Formula, Case, Theory, Remark, Shortest bond from adsorbate C to surface Si [Å], Shortest bond from adsorbate N to surface Si [Å], Longest C-H bond length within the adsorbate [Å], C-N bond length within the adsorbate [Å]
CH3NCH2 adsorbate on the silicon-terminated (110) face of Mo3Si already covered by 14.8 additional silicon atoms per square nanometer, 1.35 nm² cell, rev-vdW-DF2, the surface itself rearranges; the layer has a lower arrangement that the search missed, 1.97, 1.76, 1.11, 1.46